First-principles data

| crystal | space group | theory | ΔE_mix vs. I-4 HgIn2Se4 and I-4 HgAl2Se4 [meV atom⁻¹] |
|---|---|---|---|
| AlHgInSe4 | C2 | PW91 | 1.879 |